DFT results

We ran HSE06 on tetragonal Rb₂HgGeSe₄ [No. 121] and found that its formation energy is -0.8 eV/atom.
We ran PBEsol+D4 on trigonal SrSbBiO₆ [No. 149] and found that its electron effective mass is 0.43 m_e.
We ran HSE06 on Sc2InAlN4 [P4mm] and found that its volume is 11 Å³/atom.
When trigonal ordered Mg₀.₁₂₅Cd₀.₈₇₅S [No. 156] is calculated with PET-OMat-S (machine-learned potential), the bulk modulus is 53 GPa.
When B3GaP4 [P3m1] is calculated with r2SCAN, the formation energy is -0.3 eV/atom.
When trigonal MgZn₂S₂Te [No. 156] is calculated with HSE06, the calculated smallest direct gap is 1.501 eV.
We ran RPA@r2SCAN on rhombohedral ordered Mg₀.₅Zn₀.₅S [No. 160] and found that its formation energy is -1.4 eV/atom.
When tetragonal AgCd₂GaTe₄ [No. 121] is calculated with HSE06, the lattice constant a is 6.476 Å, the lattice constant c is 12.63 Å, the density is 5.724 g/cm³, the mean distance to the nearest neighbour is 2.713 Å, the shortest distance from Ag to its first shell of neighbours is 2.823 Å and the longest distance from Ag to its first shell of neighbours is 2.823 Å.